1. Ag1 Au1 Se1 Si1 Sr1 Te3 (P1): PBE0 (remark: doubtful: it includes the strain energy of another functional's geometry) E_mix (ref. SrAg2SiTe3Se and SrAu2SiTe3Se, both P1) -0.543 meV/atom